Relaxed structures from a DFT study of randomly placed Cl atoms on W sites in W (Im-3m); 12.0 per 100 lattice sites

They can include metastable forms, forms that only their symmetry keeps from distorting, and reference structures, such as a clean host or a free molecule. Many lattices were held, and may come from another functional. Learned potentials proposed many of the starting structures, and made any amorphous part.

A periodic cell (24 Cl and 176 W atoms), relaxed in PBEsol with the lattice free:
200
Lattice="-3.1677 -6.3033 -12.5554 3.1473 -12.6308 6.295 -14.1885 -1.5952 4.7013" pbc="T T T"
W -4.768 -7.91 -10.941
W -6.332 -9.504 -9.398
W -3.138 -9.445 -9.397
W -6.333 -6.342 -9.389
W -3.154 -6.322 -9.437
W -14.206 -7.852 -7.862
W -11.023 -7.858 -7.865
W -7.867 -7.879 -7.851
W -4.7 -7.899 -7.867
W -4.741 -4.767 -7.862
W -7.888 -11.031 -7.847
W -4.716 -11 -7.816
W -1.59 -10.984 -7.834
W -11.022 -10.898 -7.846
Cl -2.13 -14.067 -7.699
W -6.209 -15.742 -6.302
W -9.436 -12.69 -6.258
W -6.342 -12.611 -6.261
W -3.218 -12.564 -6.26
Cl -9.534 -9.966 -6.261
W -15.808 -9.483 -6.319
W -3.175 -9.457 -6.261
W -12.675 -9.36 -6.35
W -6.296 -9.43 -6.272
W -12.541 -6.299 -6.293
W -9.46 -6.3 -6.293
W -6.315 -6.327 -6.277
W -3.212 -6.32 -6.294
W -3.123 -15.791 -6.196
Cl -12.673 -12.648 -5.836
W -14.227 -14.118 -4.789
W -14.183 -7.847 -4.756
W -7.693 -17.388 -4.71
W -4.688 -17.386 -4.713
W -1.62 -17.43 -4.677
W -11.192 -14.162 -4.697
W -7.859 -14.193 -4.712
W -4.728 -14.194 -4.686
W -14.212 -11.05 -4.743
W -11.097 -11.035 -4.698
W -7.909 -11.025 -4.71
W -4.778 -11.042 -4.697
W -1.626 -11.013 -4.716
W -11.024 -7.908 -4.736
W -7.896 -7.907 -4.706
W -4.747 -7.896 -4.698
W -4.719 -4.75 -4.728
W -7.898 -4.734 -4.731
W -1.567 -4.71 -4.747
W -1.61 -14.283 -4.633
W -1.727 -7.92 -4.643
Cl -9.576 -15.873 -4.062
W 0.006 -15.888 -3.17
W -12.504 -9.454 -3.202
W -0.035 -9.48 -3.169
W -9.491 -6.367 -3.154
W -15.783 -6.33 -3.201
W -12.6 -6.314 -3.169
W -6.381 -6.327 -3.192
W -3.144 -3.163 -3.196
W -9.425 -18.948 -3.051
W -6.294 -18.945 -3.139
W -6.28 -15.779 -3.128
W -3.164 -15.819 -3.109
W -9.483 -12.589 -3.134
W -6.343 -12.637 -3.144
W -3.218 -12.616 -3.143
W -6.313 -9.464 -3.134
W -3.18 -9.513 -3.138
Cl -14.986 -9.389 -3.094
W -9.457 -9.444 -3.114
W -6.222 -3.196 -3.149
W -12.767 -15.622 -3.021
W -12.646 -12.601 -2.995
Cl 0.081 -12.72 -2.691
Cl -3.237 -6.342 -2.513
W -14.189 -17.561 -1.563
W -4.723 -17.366 -1.558
W -11.034 -17.294 -1.585
W -7.878 -17.344 -1.613
W -1.565 -14.277 -1.62
W -10.976 -14.231 -1.626
W -7.885 -14.224 -1.609
W -4.727 -14.22 -1.578
W -14.24 -11.076 -1.55
W -7.88 -11.052 -1.577
W -4.768 -11.068 -1.566
W -1.574 -11.028 -1.619
W -11.014 -7.882 -1.573
W -7.892 -7.895 -1.569
W -4.772 -7.936 -1.577
W -1.521 -7.914 -1.579
W -1.581 -4.763 -1.615
W -14.193 -4.718 -1.638
W -11.033 -4.731 -1.605
W -7.92 -4.741 -1.603
W -4.747 -4.71 -1.595
W -11.04 -11.056 -1.536
Cl -1.083 -1.521 -1.542
Cl -14.28 -14.377 -0.976
Cl -14.206 -7.929 -0.808
Cl -12.492 -18.775 -0.505
W -9.444 -15.812 -0.051
W -12.601 -12.725 -0.071
W -6.361 -6.315 -0.107
W 0.073 -6.301 -0.077
W -12.608 -6.2 -0.074
W -12.575 -15.751 0.019
W -6.328 -15.783 -0.035
W -3.14 -15.81 0.029
W 0.015 -15.839 -0.022
W -9.449 -12.665 -0.03
W -6.331 -12.653 -0.012
W -3.259 -12.669 -0.034
Cl -0.651 -12.62 0.036
W -9.411 -9.488 -0.049
W -6.315 -9.479 0.029
W -3.191 -9.529 -0.003
W -0.077 -9.425 -0.014
W -9.466 -6.27 -0.012
W -6.324 -3.168 -0.013
W -0.056 -3.151 -0.03
W -9.499 -3.121 -0.011
W -3.157 -3.133 -0.043
W -0.071 -0.056 -0.019
Cl -3.088 -6.222 0.418
Cl -12.52 -9.568 0.528
W -1.601 -7.821 1.45
W -11.031 -17.395 1.531
W -10.977 -14.244 1.525
W -7.897 -14.217 1.55
W -4.775 -14.212 1.54
W 1.541 -14.226 1.529
W -11.038 -11.184 1.469
W -7.887 -11.088 1.545
W -11.076 -7.828 1.453
W -14.22 -4.71 1.535
W -11.01 -4.716 1.548
W -7.858 -1.582 1.527
W -7.871 -17.377 1.556
W -1.524 -14.237 1.566
W -4.719 -11.093 1.569
W -1.548 -11.032 1.646
W -7.93 -7.952 1.585
W -14.157 -7.852 1.635
W -4.75 -7.861 1.606
W -4.677 -4.768 1.566
W -1.583 -4.75 1.552
W -7.899 -4.688 1.556
W -4.702 -1.618 1.552
W 1.499 -11.098 1.667
Cl -6.478 -6.304 2.591
W -12.607 -15.865 3.083
W -9.438 -15.812 3.102
W -12.675 -12.716 3.069
W -9.474 -12.701 3.132
W -6.384 -12.642 3.136
W -9.345 -9.554 3.098
W -6.289 -9.556 3.099
W -3.209 -9.329 3.122
W 0.021 -6.284 3.099
W -12.642 -6.235 3.093
W -12.486 -3.172 3.106
W -9.464 -3.086 3.077
W -6.297 -3.087 3.116
Cl -5.764 -15.763 3.166
W 0.08 -12.74 3.174
Cl -3.077 -12.349 3.25
W -0.073 -9.456 3.169
Cl -11.736 -9.292 3.154
W -3.097 -6.364 3.36
Cl -9.184 -6.299 3.801
Cl -1.786 -8.099 4.53
W -11.076 -14.303 4.65
W -4.578 -11.129 4.649
W -7.905 -14.226 4.698
W -4.735 -14.2 4.725
W -1.565 -14.214 4.695
Cl -11.81 -11.287 4.749
W -1.572 -11.175 4.655
W -8.019 -11.135 4.74
W 1.432 -11.065 4.749
W -7.887 -8.008 4.746
W -11.027 -4.711 4.676
W -4.821 -7.868 4.797
W -11.023 -7.784 4.753
Cl -6.252 -9.732 5.608
W -9.604 -12.669 6.14
W -12.705 -6.283 6.239
W -9.464 -15.77 6.269
W -3.117 -12.689 6.318
W -0.017 -12.69 6.319
W -9.587 -9.532 6.262
W -12.645 -9.431 6.272
Cl -6.459 -12.264 6.968
W -11.043 -14.173 7.849
W -7.922 -14.147 7.759
W -11.161 -10.946 7.934
W -8.304 -11.059 7.965
Cl -9.8 -12.426 9.208

A periodic cell (24 Cl and 176 W atoms), relaxed in PBEsol with the lattice free:
200
Lattice="0.0368 -6.3294 -12.592 -12.6111 -6.3155 3.1777 -6.305 12.6669 -6.2816" pbc="T T T"
Cl -7.98 4.783 -16.893
W -9.386 3.194 -15.767
W -6.295 6.322 -15.834
W -18.854 0.022 -15.684
W -15.722 -0.018 -15.666
W -12.589 0.016 -15.657
W -9.456 0.047 -15.704
W -3.105 -0.024 -15.71
W -6.275 0.094 -15.668
W -12.544 3.16 -15.673
W -6.442 3.179 -15.728
W -7.885 -1.549 -14.181
W -4.696 -1.52 -14.171
W -14.178 1.602 -14.152
W -4.685 1.662 -14.156
W -17.259 -1.599 -14.098
W -14.167 -1.566 -14.13
W -11.069 -1.554 -14.111
W -17.284 1.6 -14.136
W -10.999 1.586 -14.116
W -7.891 1.594 -14.136
W -10.955 4.712 -14.116
W -7.809 4.824 -13.992
Cl -5.99 6.129 -12.821
W -6.277 -3.055 -12.671
W -3.116 -6.328 -12.568
Cl -6.42 -5.754 -12.554
W -3.138 -3.174 -12.62
W -9.485 -3.104 -12.62
W -9.407 -0.03 -12.581
W -6.307 0.026 -12.596
W -3.133 0.021 -12.603
W -15.718 0.063 -12.556
W -12.676 3.136 -12.577
W -15.744 3.157 -12.572
W -9.455 6.387 -12.564
W -12.611 -6.258 -12.535
W -9.524 -6.15 -12.498
Cl -16.159 -3.134 -12.498
W -12.618 -3.142 -12.541
W -12.593 0.012 -12.549
W -6.331 3.116 -12.54
Cl -9.895 3.15 -12.525
W -6.3 9.472 -12.533
W -1.598 -1.714 -11.076
W -4.67 -1.551 -11.133
W -14.164 -7.884 -10.953
W -4.753 -7.874 -10.991
W -4.629 -4.768 -11.046
W -14.205 -4.679 -10.963
W -11.028 -4.67 -10.953
W -7.855 -4.71 -11.013
W -1.527 -4.724 -11.043
W -17.285 -1.583 -10.979
W -11.026 -1.57 -10.99
W -7.926 -1.61 -11.021
W -14.195 -1.54 -11
W -14.176 1.59 -10.952
W -11.041 1.597 -10.955
W -7.889 1.598 -10.974
W -4.723 1.624 -11.03
W -14.142 4.715 -11.011
W -10.98 4.727 -11.027
W -7.899 4.746 -10.973
W -4.782 4.807 -11.03
W -7.875 7.914 -10.964
Cl -9.417 -9.45 -10.916
W -7.775 -7.796 -10.936
W -17.345 1.521 -10.942
W -11.097 -7.813 -10.832
W -6.292 0.167 -9.561
W -3.108 -3.323 -9.49
W -3.103 0.09 -9.519
W -9.456 6.315 -9.516
W -12.57 -9.487 -9.379
W -3.085 -6.407 -9.436
W -12.621 -6.258 -9.369
W -9.469 -6.341 -9.361
Cl -8.912 -3.256 -9.403
W -15.748 -3.108 -9.359
W -12.542 -3.126 -9.429
Cl -6.208 -2.22 -9.394
W -15.671 0.009 -9.372
W -12.593 -0.027 -9.422
W -9.474 0.048 -9.442
W -15.721 3.135 -9.376
W -12.543 3.133 -9.436
W -6.337 3.209 -9.42
W -3.197 3.219 -9.401
W -12.553 6.257 -9.432
W -6.336 6.337 -9.397
W -6.308 9.47 -9.392
W -6.232 -6.356 -9.337
W -9.429 3.176 -9.321
Cl -5.351 -4.4 -8.059
W -7.879 -7.93 -7.854
W -1.587 -4.802 -7.868
W -8.072 -1.582 -7.863
Cl -3.792 -1.64 -7.882
W -4.706 1.701 -7.874
W -4.726 4.769 -7.862
W -11.022 8.034 -7.9
W -11.019 -7.919 -7.828
W -7.96 -4.752 -7.795
W -10.933 -4.699 -7.825
Cl -14.115 -2.215 -7.804
W -10.979 -1.57 -7.836
W -14.129 1.496 -7.807
W -11.007 1.509 -7.807
W -17.317 1.587 -7.807
W -7.865 1.559 -7.764
Cl -14.667 4.624 -7.781
W -17.431 4.727 -7.799
W -7.863 4.74 -7.817
W -7.883 7.925 -7.764
W -4.741 7.897 -7.827
Cl -11.76 4.668 -7.697
Cl -14.072 -5.143 -7.627
Cl -6.176 -0.168 -7.146
Cl -9.579 6.373 -7.079
W -12.583 -9.535 -6.271
W -6.294 -6.403 -6.261
W -12.556 -6.301 -6.274
W -12.639 -0.081 -6.266
W -9.499 -0.036 -6.252
W -9.446 3.01 -6.268
W -6.29 3.21 -6.317
W -9.442 -6.342 -6.249
W -3.08 -3.258 -6.17
W -12.606 -3.2 -6.233
W -9.469 -3.175 -6.155
W -15.784 0.007 -6.232
W -3.13 0.056 -6.205
W -12.624 3.014 -6.186
W -15.792 3.14 -6.246
W -3.179 3.19 -6.241
W -15.767 6.224 -6.213
W -6.266 6.344 -6.241
W -6.286 9.48 -6.246
W -9.449 9.564 -6.202
W -6.312 -3.36 -6.113
W -12.656 6.378 -6.145
Cl -10.276 4.84 -4.883
Cl -6.865 -1.49 -4.831
W -10.923 -7.979 -4.656
Cl -13.511 -7.928 -4.737
W -7.854 -4.9 -4.679
W -4.734 -4.786 -4.661
W -11.207 -1.608 -4.676
W -14.204 1.547 -4.668
W -11.119 1.495 -4.677
W -4.686 1.575 -4.697
W -1.572 1.567 -4.691
W -7.798 4.806 -4.675
W -4.722 4.774 -4.663
W -14.143 7.813 -4.661
W -7.905 7.877 -4.744
W -4.726 7.948 -4.674
W -11.046 7.964 -4.677
W -11.014 -4.788 -4.632
W -14.191 -4.644 -4.589
W -4.534 -1.613 -4.641
W -1.551 -1.595 -4.647
W -14.231 -1.548 -4.622
W -7.996 1.618 -4.638
W -17.346 4.713 -4.642
W -14.143 4.697 -4.624
Cl -9.172 -2.322 -3.782
Cl -6.405 3.194 -3.702
W -9.424 -6.401 -3.102
W -12.619 -6.323 -3.08
W -12.63 -3.187 -3.058
W -3.102 -3.157 -3.101
W -15.786 0.027 -3.065
W -12.653 -0.007 -3.055
W -3.11 0.012 -3.094
W -9.418 0.079 -3.118
W -6.18 0.065 -3.107
W -15.735 3.159 -3.13
W -12.621 3.167 -3.09
W -9.584 3.239 -3.144
W -3.138 3.16 -3.108
Cl -6.626 -3.076 -2.403
W -11.053 1.648 -1.594
W -7.915 1.622 -1.573
W -4.698 1.596 -1.573
W -1.565 1.563 -1.553
W -7.775 -4.971 -1.49
W -11.042 -4.85 -1.533
W -14.236 -1.586 -1.536
W -1.537 -1.594 -1.536
W -4.659 -1.531 -1.545
W -14.19 1.59 -1.531
Cl -9.239 -3.164 -1.2
W -7.626 -1.169 -1.153
Cl -11.102 -1.507 -0.72
W -12.684 -3.181 0.041
W -12.59 -6.319 0.06
W -6.233 -3.153 0.139
W -11.08 -4.835 1.64

A periodic cell (24 Cl and 176 W atoms), relaxed in PBEsol with the lattice free:
200
Lattice="0.0158 12.6731 6.2848 -0.0122 6.3455 -12.5874 -15.8025 -0.0097 -0.02" pbc="T T T"
W -9.512 6.344 -12.557
W -3.1 6.366 -12.549
W -11.051 7.916 -11.106
W -4.56 7.897 -11.002
W -1.512 7.964 -10.996
Cl -13.492 8.059 -10.908
Cl -6.483 8.552 -9.685
W -6.292 6.16 -9.494
W -15.806 6.326 -9.466
W -3.137 6.322 -9.468
W -15.783 9.487 -9.478
W -9.628 9.534 -9.456
W -15.76 12.639 -9.472
W -9.485 6.344 -9.423
W -3.126 9.525 -9.403
W -12.669 9.595 -9.38
W -6.189 12.716 -9.389
W -3.07 12.688 -9.383
W -12.656 6.377 -9.339
Cl -8.686 12.84 -9.288
Cl -5.344 10.687 -8.36
Cl -11.003 7.901 -8.339
W -11.152 14.255 -8.041
W -14.222 14.352 -7.981
W -7.89 4.711 -7.87
W -4.721 4.737 -7.879
W -1.554 4.748 -7.872
W -14.243 4.759 -7.863
W -4.711 7.859 -7.862
W -1.548 7.925 -7.903
W -7.983 10.972 -7.872
W -1.55 11.041 -7.877
W -14.21 11.051 -7.881
W -4.768 14.182 -7.86
W -11.018 4.773 -7.816
W -14.291 7.923 -7.815
W -7.866 7.899 -7.81
W -11.056 11.132 -7.826
Cl -7.935 14.309 -7.195
Cl -3.562 16.143 -7.019
Cl -1.654 14.29 -6.94
Cl -13.524 12.719 -6.356
W -6.309 3.186 -6.283
Cl -0.064 3.64 -6.325
W -12.643 6.315 -6.311
W -9.453 6.322 -6.3
W -6.31 6.323 -6.309
W -3.16 6.309 -6.344
W -0.026 6.454 -6.272
W -12.589 9.472 -6.311
W -9.442 9.468 -6.305
W -6.253 9.519 -6.29
W -3.115 9.458 -6.278
W -0.008 9.498 -6.271
W -3.212 12.549 -6.284
W -9.511 12.562 -6.266
W -6.308 12.632 -6.271
W -0.108 12.682 -6.347
W -9.502 15.907 -6.307
W -6.349 15.881 -6.278
W -12.563 15.96 -6.345
W -15.687 15.893 -6.204
W -6.338 18.904 -6.248
Cl -11.249 14.135 -5.556
W -14.188 4.741 -4.773
W -11.046 4.729 -4.75
W -1.521 4.675 -4.761
W -7.895 4.757 -4.754
W -11.056 7.876 -4.762
W -11.035 10.989 -4.751
W -4.716 4.775 -4.742
W -14.231 7.907 -4.743
W -7.908 7.908 -4.741
W -4.88 7.901 -4.716
Cl -2.425 7.858 -4.65
W -14.21 10.96 -4.746
W -7.883 11.054 -4.711
W -4.747 11.075 -4.747
W -1.543 11.112 -4.702
W -7.85 14.238 -4.652
W -4.73 14.221 -4.704
W -4.699 17.347 -4.704
W -7.917 17.367 -4.694
W -14.219 17.478 -4.75
W -11.055 17.496 -4.722
W -1.549 17.458 -4.724
W -1.6 14.262 -4.597
Cl -13.85 14.279 -4.099
W -3.112 3.142 -3.26
W -15.768 3.139 -3.168
W -12.641 3.17 -3.2
W -9.518 3.16 -3.164
W -6.368 3.18 -3.173
W -15.753 6.313 -3.194
W -12.636 6.312 -3.193
W -9.487 6.302 -3.172
W -6.364 6.321 -3.17
W -12.631 9.424 -3.171
W -15.777 9.48 -3.169
W -9.493 9.465 -3.189
W -3.16 9.643 -3.199
W -9.42 12.593 -3.166
W -0.01 12.66 -3.175
W -15.786 15.825 -3.225
W -3.134 15.843 -3.15
W -6.33 9.487 -3.143
W -12.646 12.415 -3.102
W -6.268 12.656 -3.144
W -3.147 12.712 -3.132
W -6.281 15.789 -3.145
W -9.445 15.872 -3.149
W -12.645 16.103 -3.142
Cl -11.144 14.256 -2.536
Cl -3.186 6.382 -2.356
W -7.9 1.575 -1.754
W -14.212 1.626 -1.656
W -4.733 4.677 -1.656
W -11.099 1.594 -1.632
W -1.53 1.612 -1.579
W -11.083 4.749 -1.617
W -7.926 4.738 -1.605
W -1.537 4.733 -1.633
W -14.228 4.773 -1.608
W -14.188 7.897 -1.622
W -11.062 7.897 -1.629
W -7.935 7.908 -1.631
W -14.208 11.041 -1.622
W -11.047 11.016 -1.57
W -7.908 11.085 -1.597
W -1.559 11.121 -1.588
W -4.733 11.153 -1.607
W -7.86 14.234 -1.581
W -1.54 14.282 -1.583
W -1.416 7.961 -1.546
W -14.2 14.213 -1.539
W -4.735 14.275 -1.542
W -4.72 1.776 -1.447
Cl -4.71 8.012 -0.741
W -12.65 3.237 -0.058
W -9.554 6.349 -0.066
W -6.344 6.384 -0.058
W -6.395 9.489 -0.052
W -12.629 12.642 -0.058
W -9.514 12.671 -0.065
W -12.594 15.796 -0.057
W -0.06 0.034 -0.01
W -3.088 3.145 -0.023
W -15.768 3.193 -0.025
W -9.578 3.166 -0.041
W -15.786 6.348 -0.025
W -12.65 6.35 -0.036
W -15.675 9.496 -0.032
W -12.624 9.467 -0.028
W -9.491 9.47 -0.049
Cl -2.735 9.721 0.018
W -15.754 12.669 -0.042
W -6.322 12.653 -0.041
W -3.112 12.768 -0.03
W -9.457 15.814 -0.038
W -3.182 15.799 -0.016
W -3.119 6.233 0.111
Cl -6.442 3.927 0.5
Cl -7.845 1.609 0.65
W -4.466 10.872 1.384
W -14.252 4.803 1.548
W -11.103 4.771 1.538
W -14.189 7.905 1.54
W -11.036 7.939 1.532
W -7.891 7.976 1.547
W -14.183 11.097 1.524
W -11.059 11.081 1.525
W -8.047 11.118 1.486
W -1.548 11.111 1.524
W -11.051 14.247 1.483
W -14.179 14.277 1.504
W -7.964 14.278 1.488
W -1.494 14.27 1.513
W -4.511 4.799 1.599
W -1.507 4.775 1.581
W -8.198 4.96 1.618
W -1.545 7.942 1.633
W -4.693 7.928 1.722
Cl -4.763 14.188 2.32
Cl -6.185 11.885 2.627
W -12.597 12.701 3.038
W -12.579 6.35 3.071
W -12.639 9.537 3.075
W -6.317 9.461 3.084
W -9.547 9.563 3.112
W -15.719 12.685 3.072
W -9.492 12.711 3.137
W -2.965 12.718 3.078
W -3.169 9.486 3.163
Cl -0.442 9.135 3.491
W -14.183 11.082 4.639
W -11.084 11.105 4.71
W -7.963 11.089 4.704
W -1.368 11.129 4.666
Cl -4.689 12.065 4.712
Cl -13.358 12.614 6.121
